compound  space group  method  result
orthorhombic LiCuFeO4  Imma  HSE06  computed minimum direct band gap 2.47 eV
orthorhombic BaLaAuO3  Cmcm  r2SCAN  electron effective mass along the a axis 0.41 m₀; electron effective mass along c 1.8 m₀
Ru2CrGe  Fm-3m  r2SCAN  pressure derivative of the band gap 2.5 meV/GPa; computed dE_g/d ln V -0.63 eV; computed direct band gap deformation potential ∂Eg,dir/∂ln V -0.85 eV; relative change in magnetic moment per unit volumetric strain, (dM/M)/(dV/V) 0.95; hydrostatic bulk modulus 252 GPa
tetragonal LaMgNiGe2  P4/nmm  r2SCAN  NN Ni–Ge separation 2.40 Å; NN Mg–Ge separation 2.77 Å; NN La–Ge separation 3.17 Å